crystal, space group, theory, "calculated direct gap E_g,dir [eV]", reciprocal of the direction-averaged inverse hole effective mass [m_0]
CsMg4PAs2, P4/mmm, HSE06 hybrid DFT, 2.015, 0.945